* single interstitial Ga atom in a-Ta$_{3}$N$_{5}$, charge +3, mean over cells: PBEsol on r2SCAN geometries (remark: not checked against measurements; a learned potential made the glass; a lower path may be missing) barrier to migrate 10 Å from its lowest site 2.96 eV
* single interstitial Mo atom in a-Al$_{3}$O$_{3}$N, charge 0, mean over cells: DD-PBE0 on r2SCAN geometries (remark: not checked against measurements; a learned potential made the glass; an electronic state is unsure) barrier to migrate 10 Å from its lowest site 3.47 eV
* single interstitial Ru atom in a-Y$_{2}$Si$_{2}$O$_{7}$, charge +2, mean over cells: HSE06 on r2SCAN geometries (remark: not checked against measurements; a learned potential made the glass; a lower path may be missing) barrier to migrate 10 Å from its lowest site 2.85 eV
* single interstitial Mg atom in a-WO$_{3}$, charge +2, mean over cells: PBEsol on r2SCAN geometries (remark: not checked against measurements; a learned potential made the glass; a saddle is unconfirmed) barrier to migrate 10 Å from its lowest site 1.98 eV
* Ge interstitial in amorphous SiOCN with an H content of 11%, charge 0, mean over cells: r2SCAN meta-GGA (remark: not checked against measurements; the glass is a bond-switching model; a lower path may be missing) barrier to migrate 10 Å from its lowest site 2.74 eV
* single interstitial La atom in a-Y$_{2}$O$_{3}$, charge +3, mean over cells: HSE06 on r2SCAN geometries (remark: not checked against measurements; a learned potential made the glass; may be too low, as a lower state was found; a lower path may be missing) barrier to migrate 10 Å from its lowest site 4.90 eV
* additional Mn atom in F-doped silica glass (SiOF) with 7% F, charge 0, mean over cells: HSE06 on r2SCAN geometries (remark: not checked against measurements; the glass is a bond-switching model; charge or spin leaves the guest in some cells) barrier to migrate 10 Å from its lowest site 2.35 eV
* extra Co atom in ordinary-density amorphous SiO$_{2}$ built by bond switching, charge +1, mean over cells: HSE06 on r2SCAN geometries (remark: not checked against measurements; the glass is a bond-switching model) barrier to migrate 10 Å from its lowest site 0.81 eV
* an extra Rh atom in amorphous Na2Si2O5, charge +1, mean over cells: r2SCAN+rVV10 on r2SCAN geometries (remark: not checked against measurements; a learned potential made the glass) barrier to migrate 10 Å from its lowest site 2.50 eV
* single interstitial La atom in a-Zr$_{2}$Al$_{2}$O$_{7}$, charge +3, mean over cells: r2SCAN meta-GGA (remark: not checked against measurements; a learned potential made the glass; a lower path may be missing) barrier to migrate 10 Å from its lowest site 6.06 eV
* an extra Mo atom in amorphous SiO2 with one OH group to six Si, charge +1, mean over cells: DD-PBE0 on r2SCAN geometries (remark: not checked against measurements; the glass is a bond-switching model; a lower path may be missing; an electronic state is unsure; a saddle is unconfirmed) barrier to migrate 10 Å from its lowest site 3.17 eV
* single interstitial Ag atom in a-HfSiO$_{4}$, charge 0, mean over cells: PBEsol on r2SCAN geometries (remark: not checked against measurements; a learned potential made the glass; charge or spin leaves the guest in some cells) barrier to migrate 10 Å from its lowest site 1.15 eV